Calculated properties

Within r2SCAN+rVV10, La4PSe3 (#139) is found to have a reflectance (450 nm) of 19 %, a reflectance (550 nm) of 16 %, a reflectance (633 nm) of 9 % and a reflectance (650 nm) of 10 %. Within r2SCAN meta-GGA, SrYbZn2O2S2 (#156) is found to have a reflectance (450 nm) of 15 %, a reflectance (550 nm) of 13 %, a reflectance (633 nm) of 17 % and a reflectance (650 nm) of 17 %. Within r2SCAN meta-GGA, ScRuP (P-62m) is found to have a reflectance (450 nm) of 47 %, a reflectance (550 nm) of 47 %, a reflectance (633 nm) of 46 % and a reflectance (650 nm) of 45 %. Within r2SCAN meta-GGA, MgZr2Rh (P4mm) is found to have a reflectance (450 nm) of 52 %, a reflectance (550 nm) of 57 %, a reflectance (633 nm) of 55 % and a reflectance (650 nm) of 57 %. Within r2SCAN meta-GGA, WMo5 (C2/m) is found to have a reflectance (450 nm) of 60 %, a reflectance (550 nm) of 58 %, a reflectance (633 nm) of 59 % and a reflectance (650 nm) of 59 %. Within r2SCAN meta-GGA, MgRh6GeAs3 (#187) is found to have a reflectance (450 nm) of 49 %, a reflectance (550 nm) of 48 %, a reflectance (633 nm) of 50 % and a reflectance (650 nm) of 50 %. Ca3ScAl8 (#160) was studied in r2SCAN meta-GGA, where its reflectance (450 nm) equals 58 %, its reflectance (550 nm) equals 61 %, its reflectance (633 nm) equals 54 % and its reflectance (650 nm) equals 54 %. Y4Ge5Si2 (#10) was studied in r2SCAN meta-GGA, where its reflectance (450 nm) equals 54 %, its reflectance (550 nm) equals 58 %, its reflectance (633 nm) equals 61 % and its reflectance (650 nm) equals 62 %. Within r2SCAN meta-GGA, HfTiTa14 (#65) is found to have a reflectance (450 nm) of 40 %, a reflectance (550 nm) of 36 %, a reflectance (633 nm) of 61 % and a reflectance (650 nm) of 66 %. Within r2SCAN+rVV10, CaAuBi (#186) is found to have a reflectance (450 nm) of 57 %, a reflectance (550 nm) of 51 %, a reflectance (633 nm) of 50 % and a reflectance (650 nm) of 50 %. LaPdGa6 (P4/mmm) was studied in r2SCAN meta-GGA, where its reflectance (450 nm) equals 57 %, its reflectance (550 nm) equals 55 %, its reflectance (633 nm) equals 55 % and its reflectance (650 nm) equals 54 %. Au6Zn2Ge (#12) was studied in r2SCAN meta-GGA, where its reflectance (450 nm) equals 67 %, its reflectance (550 nm) equals 73 %, its reflectance (633 nm) equals 77 % and its reflectance (650 nm) equals 78 %.